Calculated properties

At the HSE06-D3(BJ)//r²SCAN+rVV10 with a CCSD(T) cluster correction level, the etch step (*O)2GeF2 + HF(g) + H2O(g) → (*O)GeF3 + *OH + H2O(g) (HF breaking the Ge-O back bond, with H2O as the proton's relay; once the site has reacted with 1 HF; Ge in place of the reacting Si atom) on single-silanol-terminated (101) surface of α-cristobalite SiO2 with a hydroxyl density of 4.9 nm⁻² (A_cell = 1.63 nm²) (remark: r2SCAN+rVV10 missed its lab check on barriers; the saddle may be that of another motion) shows a ΔE‡ relative to the adsorbed reactants of 0.96 eV, a ΔE‡ measured from the separated reactants of -0.34 eV, an energy barrier for the reverse reaction, starting from an intermediate of 0.51 eV and an overall energy barrier (largest increase from any state to a subsequent one, including desorption) of 1.11 eV.